DFT results

Task: estimate the GGA-PBEsol result for monoclinic CoAg2Cu (space group P2/m) (+0.8% biaxial strain in the (010) plane) (remark: doubtful).
Answer: strain normal to the (010) plane -0.652 %

Q: What does GGA-PBE give for orthorhombic Cu3CoNi2P3 (space group Amm2) (-1% biaxial strain in the (010) plane) (remark: doubtful)?
A: The strain normal to the (010) plane is 1.204 %.